Simulation summary

PBE+D3(BJ) gives PtSnS₂Se₂ (space group No. 6) (biaxially strained by +3% in the (001) plane) a longest distance from Pt to its first shell of neighbours of 2.527 Å and a strain normal to the (001) plane of -5.478 %.
DFT-PBE gives TiSnPt₂S₈ (titanium tin platinum sulfide) (space group No. 12) (biaxially strained by +3.6% in the (001) plane) a longest distance from Pt to its first shell of neighbours of 2.446 Å and a strain normal to the (001) plane of -1.764 %.
r2SCAN+D3(BJ) gives ordered PtS₀.₂₅SeTe₀.₇₅ (space group No. 8) (biaxially strained by +1.2% in the (001) plane) a longest distance from Pt to its first shell of neighbours of 2.678 Å and a strain normal to the (001) plane of -0.336 %.
DFT-PBEsol gives Ni₃PtGeSi₃ (space group No. 6) (uniaxial [010] strain of +2.4%) a longest distance from Pt to its first shell of neighbours of 2.763 Å and a mean transverse strain of -0.919 %.
DFT-PBE gives MgHfFe₂Pt₂ intermetallic (space group No. 44) (biaxially strained by +2% in the (001) plane) a longest distance from Pt to its first shell of neighbours of 3.063 Å and a strain normal to the (001) plane of -1.971 %.
PBE+D3(BJ) gives SnPtS₄ (tin platinum sulfide) (space group No. 10) (biaxially strained by -1% in the (100) plane) a longest distance from Pt to its first shell of neighbours of 2.402 Å and a strain normal to the (100) plane of 1.514 %.
DFT-PBEsol gives FePtPdNi intermetallic (space group No. 47) (uniaxial [010] strain of +1%) a longest distance from Pt to its first shell of neighbours of 2.699 Å and a mean transverse strain of -0.364 %.
DFT-PBEsol predicts that Fe₉PtSn₂ intermetallic (space group No. 65) has a longest distance from Pt to its first shell of neighbours of 2.629 Å.
DFT-PBEsol predicts that Fe₃Pt₂Ni₃ intermetallic (space group No. 47) (biaxially strained by +1% in the (010) plane) has a longest distance from Pt to its first shell of neighbours of 2.595 Å and a strain normal to the (010) plane of -1.060 %.